{"formula": "ZrAgCd₂", "sg": "P4/mmm", "xc": "vdW-DF-cx", "density of states within about 0.2 eV of the Fermi level [states/eV per atom]": 1.015, "mean Fermi velocity [10⁵ m/s]": 3.588}
{"formula": "MoP", "sg": "Pnma", "xc": "r2SCAN meta-GGA", "density [g/cm³]": 7.247, "mean distance to the nearest neighbour [Å]": 2.456, "lattice constant a [Å]": 5.729, "lattice constant b [Å]": 3.253, "lattice constant c [Å]": 6.243, "shortest distance from Mo to another atom [Å]": 2.456, "observed": "MoP (P-6m2): density = 7.34 g/cm³"}
{"formula": "MgCuNiAl", "sg": "F4̄3m", "xc": "GGA-PBEsol", "formation energy [eV per atom]": -0.29}
{"formula": "Pb3GeSe8", "sg": "P2/m", "xc": "MS0", "remark": "doubtful: it includes the strain energy of another functional's geometry", "formation energy [eV per atom]": -0.02}